First-principles data

TiO₂ with an amorphous structure, reaction Ti-O + NH3 → Ti-NH2 + H-O of one molecule with one Ti-O bond, one representative bond, d(Ti–O) = 2.02 Å, forming ∠Ti–O–Ti = 109° and 129°, attacked Ti bound to 6 O, leaving O to 3 Ti by r2SCAN on r2SCAN+rVV10 geometries (remark: barely checked against measurements; a learned potential made the glass; other bonds change too; probably about 0.2 eV too low, to judge by coupled cluster on molecules; the search is unsure in glasses with a metal; the attacked bond doesn't fully break) => transition state energy E_TS (referenced to the free gas and pristine glass) 2.74 eV, E_act with respect to the molecule's most favorable state next to the bond 0.93 eV
monoclinic ZrO₂, Fe(Zr), charge +1, spin 5/2, about C1 symmetry, nucleus: O with 1 Fe at 1.97 Å and 3 Zr at 2.21 to 2.36 Å, 1.97 Å from the atom with the most spin by HSE06 => oxygen-17 hyperfine interaction tensor eigenvalue closest to zero 0.20 MHz, oxygen-17 hyperfine interaction tensor eigenvalue with the middle absolute value -3.83 MHz, ¹⁷O principal hyperfine coupling constant (largest in magnitude) -5.20 MHz, core correction A_1c to the ¹⁷O Fermi-contact hyperfine coupling -0.15 MHz
beta-SiC, Rh(Si) by DD-RSH-CAM (remark: less sure for a partly filled d or f shell; a lower state may be missing) => (1+/0) defect level above the top of the valence band 1.83 eV, donor ionization energy (1+/0) 0.61 eV, acceptor ionization energy (0/1-) 2.30 eV, (0/1-) defect level below the bottom of the conduction band 0.14 eV
alpha-quartz SiO2 (P3221), interstitial O, charge +1, C1 symmetry by HSE06 at r2SCAN's lattice => O-O bond distance at the defect site 1.300 Å
a-InGaZnO (In:Ga:Zn = 2:1:3), O atom (bonded to 1 In, 1 Ga and 2 Zn at 1.90 to 2.61 Å), quenched structure 1, no defects by HSE06 on r2SCAN geometries (remark: such values missed their lab check; a learned potential made the glass) => oxygen-17 quadrupolar coupling C_Q -1.81 MHz
gas-phase reaction TiCl3(OtBu) → TiCl3(OH) + Me2C=CH2 by CCSD(T)//PBE0-D3(BJ) (remark: not checked against measurements) => ΔH^‡(298 K), single step 170.3 kJ mol⁻¹
pristine Cu(111), C atom (bonded to 3 H and O; one of 4 alike) of intact adsorbed Hf(OMe)4, adsorbate coverage of 1.14 per nm² by PBEsol ΔSCF on r2SCAN+rVV10 geometries (remark: its lab check passed, but had no case like this) => Fermi-referenced C 1s XPS binding energy calibrated to a single measured peak 286.16 eV
tantalum on the Sc sublattice at the Σ5 (210)[001] symmetric tilt grain boundary in L1₂-ordered Al₃Sc, segregant areal density 2.68 nm^-2 by r2SCAN + Landauer transport (remark: this method missed its lab check on pure metals' clean boundaries; may not be converged) => RA_doped − RA_clean 0.45 fΩ m², RA 1.99 fΩ m², mean electron reflection probability 53.4 %, Landauer–Büttiker conductance per unit area 0.2683 ×10¹⁵ S/m²
the gas-phase dissociation WO(NMe2)2⁺ → WO(NMe2) + NMe2⁺ by ωB97M-V//ωB97X-D3(BJ) (remark: not checked against measurements; a ground state's spin is unsure; the ion is taken intact, though it has a lower isomer) => reaction energy for dissociation at 0 K 6.57 eV
the gas-phase dissociative ionization e⁻ + GeMeBr2 → GeMeBr⁺ + Br + 2 e⁻ by ωB97M-V//ωB97X-D3(BJ) (remark: not checked against measurements) => thermochemical threshold at 0 K 10.60 eV
InN, Ga(In), charge q = 0, n_def = 1×10²⁰ cm⁻³ by r2SCAN + T-matrix and Boltzmann transport (remark: this method missed its lab check) => mean phonon relaxation rate due to defect scattering at 0.5 THz 0.0072 ns⁻¹, mean phonon relaxation rate due to defect scattering at 1 THz 0.12 ns⁻¹, mean phonon relaxation rate due to defect scattering at 1.5 THz 0.67 ns⁻¹, mean phonon relaxation rate due to defect scattering at 2 THz 2.4 ns⁻¹, mean phonon relaxation rate due to defect scattering at 3 THz 26 ns⁻¹, mean phonon relaxation rate due to defect scattering at 4 THz 48 ns⁻¹
monoclinic HfO2 (P21/c), N on O's site next to a vacancy of O, charge +1, on the O site with 3 Hf at 2.04 to 2.14 Å and the O site with 4 Hf at 2.14 to 2.25 Å by r2SCAN => q_Bader(Hf) averaged over 2 atoms 1.9 Å from the defect center 2.55 e, Bader atomic charge at a single O site (distance to defect centre: 2.6 Å) -1.35 e, Bader atomic charge at a single O site (distance to defect centre: 2.7 Å) -1.31 e, Bader atomic charge at a single Hf site (distance to defect centre: 2.7 Å) 2.63 e, Bader atomic charge at a single O site (distance to defect centre: 2.8 Å) -1.35 e, q_Bader(O) averaged over 2 atoms 2.9 Å from the defect center -1.32 e
β-Si3N4(0001) with 6.0 NH2 and 6.0 NH per nm², C atom (in C4H15HfN4; bonded to 3 H and N; one of 4 alike) of the adsorbed product of the step N-Hf(NMe2)3* + N2H4 → N-Hf(NMe2)2(NHNH2)* + HNMe2 (earlier: Hf(NMe2)4 binds at N-H and loses NMe2 as HNMe2), coverage 0.67 per nm² by PBEsol ΔSCF on r2SCAN+rVV10 geometries (remark: its lab check passed, but had no case like this; the product may have lower forms) => C 1s XPS peak position on a binding-energy scale zeroed at the adsorbate-free surface's vacuum level and calibrated with one measured line 289.22 eV
F at the (10-12)[1-210] symmetric tilt grain boundary in hcp Ru, one solute atom per 0.69 nm² by r2SCAN (remark: only its sign was checked against measurements) => ΔW_sep per solute atom (Rice-Wang), solute at the most stable site of either fracture surface, negative for embrittlement -4.40 eV, change in work of separation per unit area (solute at its most stable site on either fracture surface) -1.03 J m⁻²
Cu₂MgLa₂ (P4/mbm), geometry optimized at the r²SCAN level by LAK + Boltzmann transport with a constant mean free path (remark: not checked against measurements) => three-axis average of the transverse orbital MR at a field-mean free path product of 100 T nm 2.9 %, three-axis average of the transverse orbital MR at a field-mean free path product of 1000 T nm 69 %, longitudinal orbital MR (three-axis average, field × mean free path = 100 T nm) 1.4 %, longitudinal orbital MR (three-axis average, field × mean free path = 1000 T nm) 26 %
organosilicate glass (SiCOH) with 25% of the bridging O atoms replaced by CH₂ (Si₃₂C₁₆O₄₈H₃₂ supercell), one Ar atom, in the ring of 11 Si, 3 C and 8 O atoms forming one cell's bottleneck, centered 0.89 Å from the closest atom of the undeformed glass, with a closest contact of 2.37 Å between Ar and H by r2SCAN+rVV10 (remark: not checked against measurements; the glass is a bond-switching model) => energy barrier for permeation from the gas phase to the highest saddle point on the most favourable path through the glass 1.12 eV, overall diffusion barrier along the optimal minimum-energy path (MEP) through the glass, referenced to the lowest-energy site 1.35 eV, ZPE correction to the permeation barrier 0.02 eV
antiparallel bilayer PtSe₂ with AbC AcB stacking, -2% in-plane biaxial strain, sites labeled bottom to top, uppercase for anions and lowercase for cations by rev-vdW-DF2 (remark: not checked against measurements; sensitive to the choice of valence shells) => vertical separation between the closest atomic planes of neighboring layers 2.884 Å
neutral Ti atom interacting with a neutral Rh atom in vacuum, lowest-lying state found, unrestricted orbitals by scalar-relativistic r2SCAN => 2M_S at R = 1.2 Å 1, 2M_S at R = 1.3 Å 1, 2M_S at R = 1.4 Å 1, 2M_S at R = 1.5 Å 1, 2M_S at R = 1.6 Å 1, 2M_S at R = 1.8 Å 1
reaction TiHCpCl2* → TiCpCl2* + H* on Al-terminated γ-TiAl(110) by rev-vdW-DF2 (remark: this method puts whole depositions too far uphill) => energy change of the surface reaction, each species adsorbed on its own -0.26 eV
Cr migration along the Σ5 (310)[001] symmetric tilt grain boundary in fcc Au by RPBE (remark: the same calculation in r2SCAN missed its lab check) => activation energy for diffusion along [1-30] (including any defect formation energy) 0.74 eV
otherwise H-covered Si0.25Ge0.75(001)-2×1, reaction Si2H6(g) → SiH3* + SiH3* (dissociative adsorption) at the two atoms of one dimer (bare Si and bare Si), 2.51 nm² cell by RPBE//r2SCAN+rVV10 (remark: r2SCAN+rVV10 missed its lab check on barriers; one random arrangement of the alloy) => barrier height referenced to the adsorbed state 0.56 eV, transition state energy with respect to the isolated reactants 0.71 eV, reverse barrier 2.55 eV, maximum uphill energy along the reaction pathway, from any state to any later one 0.71 eV
tetragonal Mo₂N by HSE06 (remark: not checked against measurements; the lattice has imaginary phonons at 295 K in one or more functionals) => ballistic conductance per unit area across the (001) plane 0.830 ×10¹⁵ S/m², ballistic conductance per unit area across the (100) plane 0.891 ×10¹⁵ S/m², ballistic conductance per unit area across the (110) plane 0.888 ×10¹⁵ S/m², ballistic conductance per unit area across the (101) plane 0.892 ×10¹⁵ S/m², ballistic conductance per unit area across the (111) plane 0.894 ×10¹⁵ S/m², direction-averaged specific Sharvin conductance 0.886 ×10¹⁵ S/m²
the gas-phase reaction AsMe2(NEt2) → AsMe2 + NEt2 by a collision-limit estimate on r2SCAN-D4//PBE0-D3(BJ) (remark: not checked against measurements) => log10 k_∞ (s⁻¹), upper bound, 200 °C -2.8, log10 k_∞ (s⁻¹), upper bound, 300 °C 1.1, log10 k_∞ (s⁻¹), upper bound, 400 °C 3.9
pristine Mo(110), C atom (bonded to H, 2 C and Hf; one of 5 alike) of intact adsorbed HfCp(NMe2)3, adsorbate coverage of 0.89 per nm² by r2SCAN ΔSCF on r2SCAN+rVV10 geometries (remark: not checked against measurements; the hole is probably overscreened in this small cell; a charge-transfer final state, so the main line may lie higher) => core-level C 1s binding-energy shift (relative to C bonded to H, 2 C and Hf in gaseous HfCp(NMe2)3, after adding the adsorbate-free surface's work function) 0.04 eV, final-state (screening) part of the C 1s shift (relative to C bonded to H, 2 C and Hf in gaseous HfCp(NMe2)3, after adding the adsorbate-free surface's work function) -1.69 eV
clean Si(111)-2×2 with adatoms, band of the rock of SiH2 bonded to Cl and Si (mixed with the motion of the slab's own bonds; one mode per cell) at the reacting site after the step SiH2Cl2(g) → SiH2Cl* + Cl* (at an adatom and the nearest rest atom (bare Si and bare Si)), simulation cell of 1.5 nm² by PBEsol (remark: not checked against measurements; the product may have lower forms) => I_IR per cell (E ⊥ surface) 0.0 km/mol
MgF₂ (110), reaction Mg(py)* + 2 F* → Mg vacancy + MgF2(py)(g) (py = pyridine) at a top Mg atom (originally bonded to 5 F), cell area 1.58 nm² by rev-vdW-DF2//r2SCAN+rVV10 (remark: not checked against measurements) => desorption energy of the etching product 5.42 eV
the gas-phase reaction SbFCl2 → SbCl2 + F by a collision-limit estimate on ωB97M-V//PBE0-D3(BJ) (remark: not checked against measurements) => log10 k_∞ (s⁻¹), upper bound, 200 °C -32.7, log10 k_∞ (s⁻¹), upper bound, 300 °C -24.1, log10 k_∞ (s⁻¹), upper bound, 400 °C -18.0
one Ru atom adsorbed on the Ir(111) slab with an applied equibiaxial tensile strain of 3% by PBEsol (remark: not checked against measurements; functionals disagree on its spin) => hopping diffusion barrier E_hop along the lowest-barrier direction 0.661 eV
[Cu(C₄H₁₃N₃)(H₂O)]+ in aqueous media, roughly tetrahedral, singlet, ligand bound by 3 amine N; ligand, in any protonation state: diethylenetriamine by ωB97M-V/SMD//B3LYP-D4 with 12 explicit outer waters => total intrinsic atomic orbital (IAO) charge on the outer waters 0.09 e
amorphous InGaZnO₄ generated with a cooling rate of 270 K/ps, In atom (bonded to 5 O; 2.72 Å from the defect) at interstitial H (charge +1; as a hydroxyl; nearest metals Ga at 2.5 Å, In at 2.7 Å, Zn at 3.0 Å, In at 3.2 Å and Ga at 3.6 Å) by LAK on r2SCAN geometries (remark: such values missed their lab check, which had only other elements; a learned potential made the glass) => indium-115 quadrupolar coupling C_Q -218 MHz
gas-phase reaction AlHF2 → AlHF + F by a collision-limit estimate on ωB97M-V//PBE0-D3(BJ) with Lindemann falloff (remark: not checked against measurements) => log k upper limit (base 10, k in s⁻¹) at 300 °C and 100 Pa N₂ -46.3
polar orthorhombic (Pca21) HfO2 with Al on 12.5% of the cation sites and compensating vacancies on 3.12% of the O sites, stress-free, one quasi-random Hf28Al4O62 cell, single domain, axis 1 the long one and 3 along the polarization as counted from fluorite by HSE06 (remark: not checked against measurements; a more distorted form of the stress-free polar phase is lower) => piezoelectric coefficient e33 -2.35 C/m2, piezoelectric coefficient e31 -2.44 C/m2, piezoelectric coefficient e32 -1.14 C/m2, piezoelectric coefficient e15 -0.15 C/m2, piezoelectric coefficient e24 0.40 C/m2